Mg3CdCu2Te6 (Pm) | PBE | V/N 31.6 Å³/atom
trigonal Al<sub>4</sub>TeSe<sub>2</sub>S (#156), +1.5% biaxial strain in the (0001) plane | LDA | V/N 25.1 Å³/atom